Computed values

We ran DFT (r2SCAN) on tetragonal Hf$_6$InSn (P4/mmm) and found that its reflectance at 450 nm is 50 %, its reflectance at 550 nm is 51 %, its reflectance at 633 nm is 64 % and its reflectance at 650 nm is 64 %. When monoclinic CuAu$_3$Al$_2$ (C2/m) is calculated with DFT (r2SCAN), the reflectance at 450 nm is 60 %, the reflectance at 550 nm is 63 %, the reflectance at 633 nm is 65 % and the reflectance at 650 nm is 65 %. When trigonal Nb$_{10}$Si$_6$C (P$\bar{3}$1m) is calculated with DFT (r2SCAN), the reflectance at 450 nm is 50 %, the reflectance at 550 nm is 53 %, the reflectance at 633 nm is 58 % and the reflectance at 650 nm is 57 %. We ran DFT (r2SCAN) on tetragonal Mg$_8$Ir (I4/mmm) and found that its reflectance at 450 nm is 72 %, its reflectance at 550 nm is 71 %, its reflectance at 633 nm is 70 % and its reflectance at 650 nm is 70 %. When tetragonal MgNiPt$_2$ (P4/mmm) is calculated with DFT (r2SCAN), the reflectance at 450 nm is 53 %, the reflectance at 550 nm is 60 %, the reflectance at 633 nm is 67 % and the reflectance at 650 nm is 67 %. We ran DFT (r2SCAN) on tetragonal YRh$_2$Sn (I4/mmm) and found that its reflectance at 450 nm is 45 %, its reflectance at 550 nm is 44 %, its reflectance at 633 nm is 54 % and its reflectance at 650 nm is 55 %. When hexagonal SnNb$_3$S$_6$ (P6$_3$22) is calculated with DFT (r2SCAN), the reflectance at 450 nm is 39 %, the reflectance at 550 nm is 38 %, the reflectance at 633 nm is 39 % and the reflectance at 650 nm is 39 %. We ran DFT (r2SCAN) on hexagonal Zn$_2$In (P6$_3$/mmc) and found that its reflectance at 450 nm is 88 %, its reflectance at 550 nm is 86 %, its reflectance at 633 nm is 87 % and its reflectance at 650 nm is 87 %. We ran DFT (r2SCAN) on tetragonal BaPt$_4$B$_4$ (I4/m) and found that its reflectance at 450 nm is 49 %, its reflectance at 550 nm is 51 %, its reflectance at 633 nm is 52 % and its reflectance at 650 nm is 54 %. We ran r²SCAN+rVV10 on tetragonal La$_4$Sb$_3$Te (I4/mmm) and found that its reflectance at 450 nm is 36 %, its reflectance at 550 nm is 36 %, its reflectance at 633 nm is 35 % and its reflectance at 650 nm is 35 %. We ran DFT (r2SCAN) on MgRh2Al2 (P4/mbm) and found that its reflectance at 450 nm is 50 %, its reflectance at 550 nm is 53 %, its reflectance at 633 nm is 56 % and its reflectance at 650 nm is 56 %. We ran DFT (r2SCAN) on cubic PtCuZnGa (F$\bar{4}$3m) and found that its reflectance at 450 nm is 40 %, its reflectance at 550 nm is 40 %, its reflectance at 633 nm is 88 % and its reflectance at 650 nm is 89 %. We ran DFT (r2SCAN) on hexagonal triiron aluminide (P6$_3$/mmc) and found that its reflectance at 450 nm is 55 %, its reflectance at 550 nm is 57 %, its reflectance at 633 nm is 61 % and its reflectance at 650 nm is 61 %. We ran DFT (r2SCAN) on tetragonal HfTiRh (I4mm) and found that its reflectance at 450 nm is 55 %, its reflectance at 550 nm is 63 %, its reflectance at 633 nm is 58 % and its reflectance at 650 nm is 58 %. We ran DFT (r2SCAN) on hexagonal lanthanum trialuminide (P6$_3$/mmc) and found that its reflectance at 450 nm is 63 %, its reflectance at 550 nm is 63 %, its reflectance at 633 nm is 66 % and its reflectance at 650 nm is 67 %. When tetragonal ScPt$_2$In$_7$ (I4/mmm) is calculated with DFT (r2SCAN), the reflectance at 450 nm is 58 %, the reflectance at 550 nm is 62 %, the reflectance at 633 nm is 60 % and the reflectance at 650 nm is 59 %. When monoclinic Zr$_5$Ge$_2$ (C2/c) is calculated with DFT (r2SCAN), the reflectance at 450 nm is 49 %, the reflectance at 550 nm is 50 %, the reflectance at 633 nm is 51 % and the reflectance at 650 nm is 51 %. We ran DFT (r2SCAN) on monoclinic Sc$_3$Rh$_2$Si$_4$ (C2/m) and found that its reflectance at 450 nm is 48 %, its reflectance at 550 nm is 49 %, its reflectance at 633 nm is 51 % and its reflectance at 650 nm is 51 %. We ran DFT (r2SCAN) on rhombohedral ScMo$_6$S$_8$ (R$\bar{3}$) and found that its reflectance at 450 nm is 41 %, its reflectance at 550 nm is 43 %, its reflectance at 633 nm is 45 % and its reflectance at 650 nm is 44 %. We ran DFT (r2SCAN) on orthorhombic Sc$_2$IrAgGa$_4$ (Amm2) and found that its reflectance at 450 nm is 50 %, its reflectance at 550 nm is 49 %, its reflectance at 633 nm is 53 % and its reflectance at 650 nm is 53 %. When tetragonal YFeSb$_2$ (P4/nmm) is calculated with DFT (r2SCAN), the reflectance at 450 nm is 42 %, the reflectance at 550 nm is 47 %, the reflectance at 633 nm is 50 % and the reflectance at 650 nm is 50 %. We ran DFT (r2SCAN) on orthorhombic Pd$_6$AuIn$_5$ (Immm) and found that its reflectance at 450 nm is 38 %, its reflectance at 550 nm is 39 %, its reflectance at 633 nm is 65 % and its reflectance at 650 nm is 71 %. When SnBi3 (Pmm2) is calculated with r²SCAN+rVV10, the reflectance at 450 nm is 83 %, the reflectance at 550 nm is 83 %, the reflectance at 633 nm is 83 % and the reflectance at 650 nm is 82 %. When monoclinic Ac$_2$C$_2$I (C2/c) is calculated with r²SCAN+rVV10, the reflectance at 450 nm is 36 %, the reflectance at 550 nm is 42 %, the reflectance at 633 nm is 44 % and the reflectance at 650 nm is 45 %.